First-principles data

crystal & space group & method & remark & net magnetic moment μ [μB/atom] & experimental value \\
\hline
Nb$_4$Fe$_4$Si$_7$ & I4/mmm, #139 & r²SCAN & - & 0.00 & - \\
ordered Mg$_{0.25}$Hg$_{0.5}$Cd$_{0.25}$Te & I$\bar{4}$2m, #121 & r2SCAN+rVV10 & - & 0.00 & - \\
LiSrGa$_4$ & P6/mmm, #191 & r²SCAN & - & 0.00 & - \\
BaSc$_2$(SO$_3$)$_4$ & P$\bar{1}$, #2 & r2SCANh & - & 0.00 & - \\
GdNbRu$_2$ & Fm$\bar{3}$m, #225 & r²SCAN & - & 1.75 & - \\
Ba2NiRuO6 & P-3m1 & r²SCAN & - & 0.40 & - \\
L12 Mn$_3$Ge & Pm$\bar{3}$m, #221 & r²SCAN & - & 0.00 & Mn3Ge (D0_22, I4/mmm): saturation moment per atom 0.23 μB (298 K, composition Mn3.4Ge) \\
Pb$_2$O$_3$ & P2$_1$/c, #14 & HSE & - & 0.00 & - \\
Sr$_2$Ti$_3$O$_8$ & Cmmm, #65 & r2SCAN+U & - & 0.00 & - \\
Sc2ReSi2 & P4/mbm & r²SCAN & - & 0.00 & - \\
CuHg$_2$AlSe$_4$ & I$\bar{4}$, #82 & r²SCAN & - & 0.00 & - \\
Ta$_2$Co$_6$B & Fm$\bar{3}$m, #225 & r²SCAN & the magnetic order is undecided & 0.00 & - \\
Ca3Sb2 & Ia-3 & HSE & - & 0.00 & - \\
Sr$_2$MnSbO$_6$ & I4/m, #87 & r²SCAN & the magnetic order is undecided & 0.40 & - \\
Sc$_2$PtSn & Fm$\bar{3}$m, #225 & r²SCAN & - & 0.00 & - \\
MgZrO3 & R3c & r2SCANh & - & 0.00 & - \\
KNdCdTe$_3$ & Cmcm, #63 & r²SCAN & 4f moments left out & 0.00 & - \\
Cu$_2$WO$_5$ & C2/m, #12 & r²SCAN & - & 0.00 & - \\
KNaTiO3 & C2/c & HSE & - & 0.00 & - \\
Ba$_4$ZrN$_4$ & P$\bar{1}$, #2 & r²SCAN & - & 0.00 & - \\
Zr$_2$ZnC & P6$_3$/mmc, #194 & r²SCAN & - & 0.00 & - \\
Al$_2$TeSe$_4$ & I4/m, #87 & HSE & - & 0.00 & - \\
AgHg12 & Im-3 & r²SCAN & - & 0.00 & - \\
CdZn2O3 & Cc & r2SCAN+rVV10 & - & 0.00 & - \\